DFT results

r2SCAN+rVV10 run on PaCsOSe2 (No. 11) finished: electrons per atom (filled shells, O 2p) = 4.4, band centre from the valence band top (filled shells, O 2p) = -2.98 eV, electrons per atom (filled shells, Se 4p) = 4.5, band centre from the valence band top (filled shells, Se 4p) = -1.08 eV
r2SCAN+rVV10 run on Rh2Se (No. 63) finished: electrons per atom (filled shells, Rh 4d) = 8.1, band centre from the Fermi level (filled shells, Rh 4d) = -2.91 eV, electrons per atom (filled shells, Se 4p) = 4.1, band centre from the Fermi level (filled shells, Se 4p) = -4.49 eV
DFT-r2SCAN run on Y2Pd12Sn7 (P-3) finished: electrons per atom (filled shells, Sn 5p) = 2.7, band centre from the Fermi level (filled shells, Sn 5p) = -3.58 eV
r2SCAN+rVV10 run on K3PaBr6 (P21/c) finished: electrons per atom (filled shells, K 3p) = 5.8, band centre from the valence band top (filled shells, K 3p) = -15.96 eV, electrons per atom (filled shells, Pa 6d) = 1.4, band centre from the valence band top (filled shells, Pa 6d) = -5.73 eV, electrons per atom (filled shells, Pa 5f) = 2.3, band centre from the valence band top (filled shells, Pa 5f) = -0.36 eV